Calculated properties

* Si–O bond cleavage in SiF3-OSn(OH)3 (tin silicate cluster model) by OH⁻ in aqueous solution, 3 further explicit waters, etchant at 1 mol/L, associative path: PBE0-D3(BJ)/SMD//B3LYP-D4 (remark: this method missed its lab check; in ωB97M-V/SMD it lies below a neighboring minimum, so is no barrier from that side; includes the metal's uptake of water; the metal may hold too few waters; forms with a further bridge, which can be much lower, were left out) free energy of the H-transfer transition state TS4 relative to the isolated reactants at 25 °C -91.0 kJ/mol
* the aqueous oxidation of the In-P bond of In(OH)2(H2O)-PH2 (a cluster model of InP) by H2O2, 2 further explicit waters, etchant at 1 mol/L, multistep oxidation: PBE0-D3(BJ)/SMD//B3LYP-D4 (remark: this method missed its lab check; includes the metal's uptake of water; the metal may hold too few waters) ΔG (separated reactants → TS4, In–O bond forms, T = 25 °C) -307.9 kJ/mol, Gibbs energy of the fourth intermediate relative to the separated reactants (with the bond whole and a new group other than water on the metal after the oxidant has split, 25 °C) -323.4 kJ/mol, ΔG(TS5) vs. separated reactants (2 H transfers, 25 °C) -294.0 kJ/mol, Gibbs energy of the fifth intermediate relative to the separated reactants (with the bond whole and a new group other than water on the metal after the oxidant has split, 25 °C) -321.4 kJ/mol, Gibbs energy of the sixth transition state relative to the separated reactants (In-P breaks and H transfer, 25 °C) -270.0 kJ/mol, product-complex free energy at 25 °C, referenced to the free reactants -436.1 kJ/mol
* hydrolysis of Si-O in Si(OH)2F-OH by water with H3PO4 assisting, in aqueous solution, 3 further explicit waters, etchant at 1 mol/L, associative path: r2SCAN-D4/SMD//B3LYP-D4 (remark: this method missed its lab check) free energy of the Si–O bond-breaking transition state TS4 relative to the isolated reactants at 25 °C 45.0 kJ/mol, product-complex free energy at 25 °C, referenced to the free reactants 8.7 kJ/mol
* breaking of the Zr-O bond in a cluster model of ZrO2, ZrF3-OZr(OH)3, on reaction with H3PO4 in the aqueous phase, 3 further explicit waters, etchant at 1 mol/L, a path on which the metal first binds the new group: r2SCAN-D4/SMD//B3LYP-D4 (remark: this method missed its lab check; includes the metal's uptake of water; the metal may hold too few waters; forms with a further bridge, which can be much lower, were left out) free energy of the Zr–O bond-breaking transition state TS4 relative to the isolated reactants at 25 °C -92.4 kJ/mol, product-complex free energy at 25 °C, referenced to the free reactants -102.6 kJ/mol
* the aqueous oxidation of the Si-B bond of SiH2(OH)-BH3⁻ (a cluster model of boron-doped silicon) by H2SO5, 3 further explicit waters, etchant at 1 mol/L, its parts already together, multistep oxidation: ωB97M-V/SMD//B3LYP-D4 (remark: this method missed its lab check; probably too high, as this functional overestimates saddles with a long O-O bond) Gibbs energy of the fourth transition state relative to the separated reactants (B-O forms, Si-B breaks, O-O breaks and 2 H transfers, 25 °C) 62.7 kJ/mol
* splitting of the Si–N linkage of Si(NH2)F2-N(SiH3)2 (a molecular model of silicon nitride) by a pair of HF molecules in aqueous media, 3 further explicit waters, etchant at 1 mol/L, its parts already together, associative path: r2SCAN-D4/SMD//B3LYP-D4 (remark: this method missed its lab check) free energy of the Si–N bond-breaking transition state TS4 relative to the isolated reactants at 25 °C -74.8 kJ/mol, product-complex free energy at 25 °C, referenced to the free reactants -119.4 kJ/mol
* the aqueous cleavage of the Ti-N bond of Ti(OH)3-NHTi(OH)3 (a cluster model of the oxidised surface of a nitride of Ti) by H2O2 (keeping its O-O bond), 3 further explicit waters, etchant at 1 mol/L, a path on which the metal first binds the new group: ωB97M-V/SMD//B3LYP-D4 (remark: this method missed its lab check; includes the metal's uptake of water; the metal may hold too few waters; forms with a further bridge, which can be much lower, were left out) ΔG‡ of TS4 measured from the separated reactants at 25 °C (Ti–N scission and H transfer) -33.3 kJ/mol, product-complex free energy at 25 °C, referenced to the free reactants -118.2 kJ/mol
* aqueous-phase scission of the silicon–nitrogen bond in SiF3-NHCH3 (a molecular model for SiCN) by the HF2⁻ ion, 3 further explicit waters, etchant at 1 mol/L, associative path: DLPNO-CCSD(T)/CBS//B3LYP-D4 plus ωB97M-V/SMD solvation (remark: this method missed its lab check) free energy of the Si–N bond-breaking transition state TS4 relative to the isolated reactants at 25 °C -56.2 kJ/mol, product-complex free energy at 25 °C, referenced to the free reactants -108.1 kJ/mol